First-principles data

Pca2_1 Hf0.5Zr0.5O2 (001) slab in vacuum (6 cation layers), polar axis c, Hf and Zr in alternate planes, 1×2 cell, with 2 × (OH⁻ added on the positive face and H⁺ added on the negative face), doped with 2 La for Hf and 1 O vacancy per 53 Å² cell, dopants in the outermost cation layer at the polarization's positive face by one-shot HSE06 on r²SCAN+rVV10 orbitals and geometries (remark: the same calculation in r2SCAN+rVV10 missed its lab check; includes a lasting rearrangement of the host; includes a rearrangement of a face with the dopants in the middle) => segregation energy from the film's middle (negative if favorable) -0.838 eV per La
m-HfO2 (001) slab in vacuum (P21/c, 6 cation layers), 2×1 cell, bare, doped with 1 La for Hf and 1 F for O per 53 Å² cell, dopants in the second cation layer by one-shot HSE06 on r²SCAN+rVV10 orbitals and geometries (remark: the same calculation in r2SCAN+rVV10 missed its lab check; includes a lasting rearrangement of the host) => segregation energy from the film's middle (negative if favorable) -0.611 eV per La
m-ZrO2 (-111) slab in vacuum (P21/c, 6 cation layers), with 2 H2O taken up on each face, doped with 1 La for Zr and 1 interstitial H per 44 Å² cell, dopants in the second cation layer by r²SCAN+rVV10 (remark: this method missed its lab check) => segregation energy from the film's middle (negative if favorable) -0.055 eV per La
6-cation-layer unsupported (101) slab of anatase TiO2 (space group I41/amd), 2×1 cell, bare, doped with 2 La for Ti and 1 O vacancy per 39 Å² cell, dopants in the outermost cation layer by one-shot HSE06 on r²SCAN+rVV10 orbitals and geometries (remark: the same calculation in r2SCAN+rVV10 missed its lab check) => segregation energy from the film's middle (negative if favorable) 0.013 eV per La